Computed values

When C on O's site next to N on O's site in α-Al2O3 (R-3c) (charge +2, spin 1/2, about C1 symmetry, nucleus: Al with 4 O at 1.78 to 2.06 Å, 1 N at 1.97 Å and 1 C at 2.14 Å, 2.14 Å from the atom with the most spin) is calculated with r2SCAN on HSE06 geometries, the ²⁷Al CQ is -7.27 MHz and the spin-up minus spin-down electron count in the atom's Voronoi cell is 0.036 electrons.